{"formula": "β-Si3N4", "sg": "P63/m", "case": "zirconium-on-silicon substitution, charge -1, spin 1/2, about Cs symmetry, nucleus: Si with 4 N at 1.65 to 1.75 Å, 3.06 Å from the atom with the most spin, mean of 2 alike", "xc": "DD-PBE0 on HSE06 geometries", "remark": "the isotropic part lacks core polarization", "isotropic ²⁹Si hyperfine coupling a [MHz]": -51.7, "axial ²⁹Si hyperfine coupling b (A∥ = a + 2b) [MHz]": -2.64}
{"formula": "diamond cubic Si", "case": "complex of substitutional boron and substitutional indium, charge -1, spin 1/2, about C3v symmetry, nucleus: Si with 4 Si at 2.36 to 2.39 Å, 3.54 Å from the atom with the most spin, mean of 3 alike", "xc": "DD-PBE0 on HSE06 geometries", "remark": "the isotropic part lacks core polarization", "isotropic ²⁹Si hyperfine coupling a [MHz]": -27.1, "axial ²⁹Si hyperfine coupling b (A∥ = a + 2b) [MHz]": -6.34}
{"formula": "zinc-blende SiGe", "sg": "F-43m", "case": "vacancy of Si, an ordered alloy, charge -2, spin 1, about C3v symmetry, nucleus: Si with 4 Ge at 2.40 Å, 6.2 Å from the atom with the most spin, mean of 3 alike", "xc": "HSE", "remark": "the ground state is unsure; the isotropic part lacks core polarization", "isotropic ²⁹Si hyperfine coupling a [MHz]": -3.97, "axial ²⁹Si hyperfine coupling b (A∥ = a + 2b) [MHz]": -0.67}
{"formula": "4H-SiC", "sg": "P63mc", "case": "interstitial N next to interstitial O, 4H polytype, charge 0, spin 1/2, about Cs symmetry, nucleus: Si with 1 O at 1.81 Å, 1 N at 1.83 Å and 3 C at 1.88 to 1.92 Å, 1.83 Å from the atom with the most spin", "xc": "r²SCAN on HSE06 geometries", "remark": "this charge is never the stable one; the isotropic part lacks core polarization", "isotropic ²⁹Si hyperfine coupling a [MHz]": 20.4, "axial ²⁹Si hyperfine coupling b (A∥ = a + 2b) [MHz]": 0.72}
{"formula": "low quartz (SiO2)", "case": "complex of a boron-on-silicon substitution and a nitrogen-on-oxygen substitution, charge -1, spin 1/2, about C1 symmetry, nucleus: Si with 3 O at 1.63 Å and 1 N at 1.69 Å, 1.69 Å from the atom with the most spin", "xc": "HSE", "remark": "the isotropic part lacks core polarization", "isotropic ²⁹Si hyperfine coupling a [MHz]": 45.4, "axial ²⁹Si hyperfine coupling b (A∥ = a + 2b) [MHz]": -2.12}
{"formula": "hafnon (HfSiO4)", "case": "boron-on-silicon substitution, charge 0, spin 1/2, about Cs symmetry, nucleus: Si with 4 O at 1.62 to 1.63 Å, 3.2 Å from the atom with the most spin", "xc": "r²SCAN on HSE06 geometries", "remark": "the isotropic part lacks core polarization", "isotropic ²⁹Si hyperfine coupling a [MHz]": 1.43, "axial ²⁹Si hyperfine coupling b (A∥ = a + 2b) [MHz]": -0.33}